Calculated properties

Calculations on the (11-20) HfN surface (space group P63/mmc) (7.9 Å film) with vdW-DF3-opt2 yield a work function of 3.95 eV. In experiments on HfN (Fm-3m), the work function is 3.7 eV.